Simulation summary

AlGaIn3AsSb4 (Pm, No. 6) by N12 -> energy of mixing from In4AlAsSb4 and Ga4AlAsSb4 in the R3m structure 13.91 meV/atom